Simulation summary

Calculations on LaGe₃N₅ in P2₁2₁2₁, orthorhombic with r²SCAN yield a mass density of 5.84 g cm⁻³ and an energy of cohesion of 4.96 eV per atom.

Calculations on GaNbIr₂ in I4/mmm, tetragonal with r²SCAN yield a shear modulus G of 89.9 GPa and a Young modulus of 242 GPa.

With r²SCAN, we obtain for LaKSi in Cmcm, orthorhombic an average volume per atom of 40 Å³ per atom.

With r²SCAN, we obtain for Sn₅Mg₆P₁₂ in I4̄3m, cubic an E_form of -0.2 eV per atom.

Calculations on the (120) surface of SrRuO₃ (SRO) in Pnma, orthorhombic with r²SCAN yield a surface energy per unit area of 1.5 J m⁻².

Calculations on Ru₂Sc₂Hg₃BaO₁₂ in Pn3̄, cubic with r²SCAN+rVV10 yield a maximum local moment m_max of 1.45 μB, a magnetic polarization J of 0.00 T and an energy of the lowest non-ferromagnetic order relative to the ferromagnetic state of -81 meV per magnetic atom.

With r²SCAN, we obtain for BaGe₂NbN₅ in P6₃mc, hexagonal a theoretical band gap E_g of 1.2 eV.

Calculations on VTa₂N₅ in P2₁/c, monoclinic with r²SCAN yield a theoretical band gap E_g of 0.7 eV.

With r²SCAN+U, we obtain for VCu₃O₃ in C2/m, monoclinic (remark: the magnetic order is undecided) a net spin moment of 0.1 μB per atom.

Calculations on CaNaSb in Pnma, orthorhombic with r²SCAN yield a mass density of 3.24 g cm⁻³, an E_compound − E_competing phases of 35 meV per atom and an energy of cohesion of 2.83 eV per atom.

With r²SCAN+DMFT at 600 K with a fixed double counting, we obtain for GaTiCo₂ in I4/mmm, tetragonal (double counting: fixed, bands: r2scan, kelvin: 600) a smaller of the magnetic-ion shares of the valence and conduction band edge states in DMFT, taken as 0 when no gap exists or a wide band sets it of 0.00 %.

With r²SCAN+U, we obtain for CuB₂O₄ (copper metaborate) in Pc, monoclinic a theoretical band gap E_g of 1.7 eV. In the lab, CuB2O4 (I-42d) shows an optical gap of 3.8 eV (onset of charge-transfer absorption; weaker crystal-field absorption at 1.35-2.5 eV).